First-principles data

Formula, Method, Remark, "dTS(Hf-C), breaking bond [angstrom]", Transition-state C–H distance for the bond being formed [angstrom], TS imaginary mode frequency with a frozen slab (absolute value) [cm-1], Bader charge on the adsorbate in the transition state (net) [e], ZPVE correction to the forward barrier height [eV]
the reaction Hf(CH3O)(MeCp)2(CH3)(NH)* + H* → Hf(CH3O)(MeCp)2(NH)* + CH4* on Hf/N-terminated HfN(100), rev-vdW-DF2, a much lower path may exist, 2.81, 1.53, 1370, -1.21, -0.05